Li2TaNbFe2Sn2 (P-4m2), 1 + 1 superlattice
functional: MACE-MPA-0 (machine-learned potential)
bulk modulus: 176 GPa

fluorite-type In₂Pt
functional: SevenNet-l3i5 (machine-learned potential)
bulk modulus: 90 GPa

Ag₂CaSrAsP (P3̄m1, no. 164), 2:2 superlattice
functional: PBEsol
bulk modulus: 62 GPa

FeKO₃ (Pm3̄m, no. 221)
functional: CHGNet 0.3.0 (machine-learned potential)
bulk modulus: 118 GPa

GaInFe₄ (P3̄m1, no. 164), 1:1 superlattice
functional: PBEsol
bulk modulus: 159 GPa

Sn₂Ca₂AsP (P4mm, no. 99)
functional: r2SCAN
bulk modulus: 49 GPa

Sn₂NiCdN₄ (I4̄, no. 82), 1:1 superlattice
functional: SevenNet-l3i5 (machine-learned potential)
bulk modulus: 129 GPa

MgZnO2 (P4/mmm), 1 + 1 superlattice
functional: PET-OMat-S (machine-learned potential)
bulk modulus: 153 GPa

MnCu2Ag2ZnAl2 (P4/mmm), 2 + 2 superlattice
functional: PET-OMat-S (machine-learned potential)
bulk modulus: 104 GPa

Cu₂NiCoNbTi (P3̄m1, no. 164), 2:2 superlattice
functional: MACE-MPA-0 (machine-learned potential)
bulk modulus: 163 GPa

KBaSb (P63/mmc)
functional: PET-OMAD-S+D3(BJ) (machine-learned potential)
bulk modulus: 28 GPa

sphalerite ZnSe
functional: PET-MAD-S 1.6 (machine-learned potential)
bulk modulus: 61 GPa
measured: bulk modulus = 61.8 GPa

SrMg2CuIn (I4mm)
functional: MACE-MPA-0 (machine-learned potential)
bulk modulus: 34 GPa

Ti6CN2 (P-31m)
functional: MACE-MPA-0 (machine-learned potential)
bulk modulus: 167 GPa

Bi₂AlSr (P4/mmm, no. 123)
functional: PET-MAD-S 1.6 (machine-learned potential)
bulk modulus: 40 GPa

CuNiLaNaAs₂ (P6̄m2, no. 187), 2:2 superlattice
functional: r2SCAN
bulk modulus: 56 GPa

GaAlN₂ (P3m1, no. 156), 1:1 superlattice
functional: HSE06
bulk modulus: 160 GPa

SnGeSe₄ (P222₁, no. 17), 2:2 superlattice
functional: PBEsol
bulk modulus: 15 GPa

Ag₂Zn₂FeHf (P4̄m2, no. 115), 2:2 superlattice
functional: PBEsol
bulk modulus: 129 GPa

InAgPt₂ (P4/mmm, no. 123)
functional: MACE-MPA-0 (machine-learned potential)
bulk modulus: 140 GPa

Mo₂SiGe₃ (Amm2, no. 38)
functional: PET-MAD-S 1.6 (machine-learned potential)
bulk modulus: 166 GPa

NiSiGe (P4/mmm, no. 123), 2:2 superlattice
functional: HSE06
bulk modulus: 137 GPa

Pd₂Pt₂SiGe (P4mm, no. 99), 1:1 superlattice
functional: PET-OMat-S (machine-learned potential)
bulk modulus: 161 GPa

Pb₃In₃Ir₄ (P2/c, no. 13), 2:2 superlattice
functional: PBEsol
bulk modulus: 132 GPa

Pb₂SeS (P3̄m1, no. 164), 3:3 superlattice
functional: SevenNet-0 (machine-learned potential)
bulk modulus: 45 GPa

Pb₂Ba (P3̄m1, no. 164)
functional: vdW-DF2
bulk modulus: 25 GPa

Bi₂NbTaTi₂ (P4mm, no. 99), 1:1 superlattice
functional: SevenNet-0 (machine-learned potential)
bulk modulus: 108 GPa

Co₄ZrMg (F4̄3m, no. 216)
functional: PET-OMat-S (machine-learned potential)
bulk modulus: 135 GPa

Cs2AuCuSe2 (C2/m)
functional: PET-OMat-S+D3(BJ) (machine-learned potential)
bulk modulus: 16 GPa

CoNbTa (P4/mbm, no. 127), 1:1 superlattice
functional: PET-OMat-S (machine-learned potential)
bulk modulus: 204 GPa

Ru₄SiGe (Pmc2₁, no. 26), 1:1 superlattice
functional: MACE-MPA-0 (machine-learned potential)
bulk modulus: 294 GPa

Hf2Zr2RuRh3 (Cm), 2 + 2 superlattice
functional: PET-OMat-S (machine-learned potential)
bulk modulus: 172 GPa